DFT results

BeNa₂SiO₄ [Cm] by DFT-r2SCAN => enthalpy of formation -2.62 eV per atom
Ti2W3Ni [P4/mmm] by DFT-PBEsol => electron-phonon resistivity at 300 K 18.8 micro-ohm cm
BeP₂N₄ [R3̄] by DFT-HSE06 => calculated band-gap energy 5.49 eV
Pb₇GeS₈ [P2₁3] by DFT-HSE06 => calculated band-gap energy 1.66 eV